## Pb4Hg2SeTe5 [Cm]
PBEsol results
formation energy: -0.2 eV per atom

## Mg3Pt3Zn2 [Immm]
LDA results
remark: doubtful: it includes the strain energy of another functional's geometry
formation energy: -0.7 eV per atom

## Mg4Ag2Au4InHg [P2/m]
PBEsol results
formation energy: -0.4 eV per atom

## Ca2Zn4AlSi3 [C222]
optB86b-vdW results
remark: doubtful: it includes the strain energy of another functional's geometry
formation energy: -0.2 eV per atom

## intermetallic Ir₃RhAl₄ [P2/m]
r2SCAN results
formation energy: -0.9 eV per atom

## Ag₅SbO₄S [P4/nmm]
WC results
remark: doubtful: it includes the strain energy of another functional's geometry
formation energy: -0.3 eV per atom

## Ba₂ZnSeO₆ [Fm-3m]
PBEsol+D3(BJ) results
formation energy: -1.9 eV per atom

## Cs₂RhF₆ (cesium rhodium fluoride) [P-3m1]
PBEsol results
formation energy: -2.2 eV per atom